Calculated properties

When GaGe2Bi (space group #122) is calculated with DFT-r2SCAN, the D_calc is 6.404 g/cc, the average nearest-neighbor distance is 2.550 Å, the lattice parameter a is 6.020 Å, the unit-cell edge length c is 12.13 Å and the average distance from the Bi site to its 4 nearest neighbors is 2.765 Å. When GaSb4P2As3 (space group I-4m2) is calculated with DFT-r2SCAN, the D_calc is 5.023 g/cc, the average nearest-neighbor distance is 2.609 Å, the lattice parameter a is 3.923 Å, the unit-cell edge length c is 36.24 Å and the average distance from the Sb site to its 4 nearest neighbors is 2.753 Å. We ran DFT-r2SCAN on Au3NbTe4 (space group #215) (ε_biax = -3% in the (110) plane) and found that its D_calc is 8.323 g/cc, its average nearest-neighbor distance is 2.699 Å, its shortest Nb nearest-neighbour distance is 2.727 Å, its first-shell Nb bond distance (max.) is 2.728 Å and its strain component in the direction normal to (110) is 2.302 %. We ran DFT-r2SCAN on Y2La4Pd3Pt3 (space group I4/mmm) and found that its D_calc is 9.703 g/cc, its average nearest-neighbor distance is 3.081 Å, its lattice parameter a is 5.088 Å, its unit-cell edge length c is 21.65 Å and its average distance from the Y site to its 14 nearest neighbors is 3.258 Å. When PtRh4Au4 (space group I4/mmm) is calculated with DFT-r2SCAN, the D_calc is 16.41 g/cc, the average nearest-neighbor distance is 2.755 Å, the lattice parameter a is 8.450 Å, the unit-cell edge length c is 3.952 Å, the Pt–neighbour distance averaged over the 12 closest atoms is 2.767 Å and the Rh–neighbour distance averaged over the 12 closest atoms is 2.801 Å. We ran r2SCAN+rVV10 on ReNb2S2Se4 (space group #156) and found that its D_calc is 6.709 g/cc, its average nearest-neighbor distance is 2.517 Å, its lattice parameter a is 3.434 Å, its unit-cell edge length c is 18.22 Å and its average distance from the Re site to its 6 nearest neighbors is 2.464 Å. We ran DFT-r2SCAN on Ca3Zr2TiN6 (space group #12) and found that its D_calc is 4.732 g/cc, its average nearest-neighbor distance is 2.249 Å, its lattice parameter a is 5.632 Å, its cell length b is 9.756 Å, its unit-cell edge length c is 5.860 Å and its β (conventional cell) is 108.7 deg. We ran DFT-r2SCAN on Ga4P2AsSb (space group P-4m2) and found that its D_calc is 4.885 g/cc, its average nearest-neighbor distance is 2.430 Å, its lattice parameter a is 4.013 Å, its unit-cell edge length c is 11.35 Å and its average distance from the Ga site to its 4 nearest neighbors is 2.459 Å. When Zr2Ti2C3 (space group #166) is calculated with DFT-r2SCAN, the D_calc is 5.588 g/cc, the average nearest-neighbor distance is 2.190 Å, the lattice parameter a is 3.248 Å, the unit-cell edge length c is 30.66 Å and the average distance from the Ti site to its 3 nearest neighbors is 2.111 Å. We ran DFT-r2SCAN on CsMg4Bi3 (space group P4/mmm) and found that its D_calc is 5.245 g/cc, its average nearest-neighbor distance is 3.073 Å, its lattice parameter a is 4.820 Å, its unit-cell edge length c is 11.68 Å and its first-shell ⟨d⟩ at the Bi site is 2.974 Å. When BaTiAs2O8 (space group #164) is calculated with DFT-HSE06, the D_calc is 4.158 g/cc, the average nearest-neighbor distance is 1.795 Å, the lattice parameter a is 5.376 Å, the unit-cell edge length c is 7.389 Å and the average distance from the As site to its 4 nearest neighbors is 1.673 Å. When chalcopyrite CuGaS2 (space group I-42d) is calculated with DFT-r2SCAN, the D_calc is 4.408 g/cc, the average nearest-neighbor distance is 2.294 Å, the lattice parameter a is 5.319 Å, the unit-cell edge length c is 10.51 Å and the average distance from the Ga site to its 4 nearest neighbors is 2.294 Å. Measurements on CuGaS2 (I-42d) find a density of 4.35 g/cm³ (gallite, calculated from X-ray cell) and a = 5.347, c = 10.474 Å (chalcopyrite, 298 K). When BaSr3O4 (space group #221) (ε_biax = -2% in the (001) plane) is calculated with DFT-HSE06, the D_calc is 5.429 g/cc, the average nearest-neighbor distance is 2.579 Å, the shortest Sr nearest-neighbour distance is 2.579 Å, the first-shell Sr bond distance (max.) is 2.668 Å and the strain component in the direction normal to (001) is 1.373 %. When Mg3ZnO4 (space group #121) is calculated with DFT-r2SCAN, the D_calc is 3.554 g/cc, the average nearest-neighbor distance is 1.969 Å, the lattice parameter a is 4.556 Å, the unit-cell edge length c is 9.108 Å and the average distance from the Mg site to its 4 nearest neighbors is 1.966 Å. When CdHfN2 (space group #156) is calculated with DFT-r2SCAN, the D_calc is 9.708 g/cc, the average nearest-neighbor distance is 2.179 Å, the lattice parameter a is 3.311 Å, the unit-cell edge length c is 5.745 Å and the average distance from the Cd site to its 4 nearest neighbors is 2.299 Å. We ran DFT-HSE06 on ZnSiPSb (space group #24) and found that its D_calc is 4.432 g/cc, its average nearest-neighbor distance is 2.397 Å, its lattice parameter a is 5.673 Å, its cell length b is 5.785 Å, its unit-cell edge length c is 11.24 Å and its Sb–neighbour distance averaged over the 4 closest atoms is 2.569 Å. We ran DFT-r2SCAN on YScCuNi (space group #216) and found that its D_calc is 5.873 g/cc, its average nearest-neighbor distance is 2.865 Å, its lattice parameter a is 6.617 Å and its average distance from the Cu site to its 8 nearest neighbors is 2.865 Å. When MgZrRhIn (space group #216) is calculated with DFT-r2SCAN, the D_calc is 7.429 g/cc, the average nearest-neighbor distance is 2.892 Å, the lattice parameter a is 6.679 Å and the average distance from the In site to its 8 nearest neighbors is 2.892 Å. When LaSbAs2O8 (space group #82) is calculated with DFT-HSE06, the D_calc is 5.876 g/cc, the average nearest-neighbor distance is 1.817 Å, the lattice parameter a is 5.108 Å, the unit-cell edge length c is 11.67 Å, the La–neighbour distance averaged over the 8 closest atoms is 2.493 Å and the Sb–neighbour distance averaged over the 8 closest atoms is 2.443 Å. We ran DFT-r2SCAN on Ti2AuC (space group #166) and found that its D_calc is 9.114 g/cc, its average nearest-neighbor distance is 2.304 Å, its lattice parameter a is 3.068 Å, its unit-cell edge length c is 20.43 Å and its average distance from the Ti site to its 3 nearest neighbors is 2.121 Å. We ran DFT-r2SCAN on SrNi3Si2 (space group #191) and found that its D_calc is 6.013 g/cc, its average nearest-neighbor distance is 2.474 Å, its lattice parameter a is 5.389 Å, its unit-cell edge length c is 3.512 Å and its average distance from the Ni site to its 4 nearest neighbors is 2.346 Å. We ran DFT-r2SCAN on LiLa2AgO2Se2 (space group P-4m2) and found that its D_calc is 6.175 g/cc, its average nearest-neighbor distance is 2.528 Å, its lattice parameter a is 4.120 Å, its unit-cell edge length c is 9.232 Å and its average distance from the Ag site to its 4 nearest neighbors is 2.669 Å. We ran DFT-r2SCAN on VMo2P3 (space group #155) and found that its D_calc is 6.605 g/cc, its average nearest-neighbor distance is 2.423 Å, its lattice parameter a is 5.549 Å, its unit-cell edge length c is 9.498 Å, its Mo–neighbour distance averaged over the 6 closest atoms is 2.442 Å and its V–neighbour distance averaged over the 6 closest atoms is 2.421 Å. When HfZrZnGa (space group #119) is calculated with DFT-r2SCAN, the D_calc is 9.264 g/cc, the average nearest-neighbor distance is 2.908 Å, the lattice parameter a is 4.310 Å, the unit-cell edge length c is 7.812 Å and the average distance from the Zr site to its 12 nearest neighbors is 2.955 Å.